Calculated properties

We ran PBEsol on the band of the twist of CH2 bonded to C and Mo (mixed with the rock of CH3 bonded to C; one mode per cell) at the reacting site after the step O-MoCl4* + BEt3 → O-MoEtCl3* + BEt2Cl (earlier: MoCl5 binds at O-H and loses Cl as HCl) on α-cristobalite SiO2(101) with 4.9 single silanols per nm² (1.6 nm² cell) (remark: not checked against measurements; the product may have lower forms) and found that its per-cell infrared absorption intensity for light polarized normal to the surface is 0.4 km/mol. We ran PBEsol on the band of the Si-H stretch of SiH bonded to three Si (3 modes per cell) at the reacting site after the step Si-H* + Hf(OMe)4 → Si-Hf(OMe)3* + MeOH on Si(100)-(2×1), with one H on each dimer atom (1.2 nm² cell) (remark: not checked against measurements; the product may have lower forms; rough, from few k-points) and found that its IR intensity per cell summed over both in-plane directions is 81 km/mol.